Formula; System; Theory; Mean internuclear distance r of the bonds taking part in the stretch [angstrom]
α-cristobalite SiO₂(101) with a single-silanol density of 4.9 nm⁻²; "band of the Si-O stretch of OH bonded to Si (mixed with the motion of the slab's own bonds; 2 modes per cell) at the reacting site before the step O-HfCl3* + iPrOH → O-HfCl2(OiPr)* + HCl (earlier: HfCl4 binds at O-H and loses Cl as HCl), cell covering 1.6 square nanometres"; rev-vdW-DF2; 1.629